Computed values

optB86b-vdW predicts that PbGe2Br3Cl3 (P1) has a mean atomic volume of 29 Å³/atom.
r²SCAN predicts that ScAl (Cmcm) has a mean atomic volume of 20 Å³/atom.
r²SCAN gives MgRu4Si3 (P4/mmm) a mean atomic volume of 13 Å³/atom.
r²SCAN predicts that LaRhSiH (P4/nmm) has a mean atomic volume of 17 Å³/atom.
r2SCAN+rVV10 predicts that LaAuBi (P6_3/mmc) has a mean atomic volume of 28 Å³/atom.
r2SCAN+U predicts that Na2MgNi3O8 (R-3m) has a mean atomic volume of 11 Å³/atom.
r²SCAN gives Ba2ScAsO6 (Fm-3m) a mean atomic volume of 13 Å³/atom.
HSE predicts that KBaBi (P6_3/mmc) has a mean atomic volume of 41 Å³/atom.
r2SCAN+rVV10 predicts that LiIn2SbSe2 (I-4m2) has a mean atomic volume of 29 Å³/atom.
r²SCAN gives Ba2MgSi (P4/nmm) a mean atomic volume of 37 Å³/atom.
r2SCAN+rVV10 gives antimony selenide bromide (C2/m) (spin-paired calculation) a mean atomic volume of 29 Å³/atom.
HSE gives Zn2AsN3 (Cmc2_1) a mean atomic volume of 12 Å³/atom.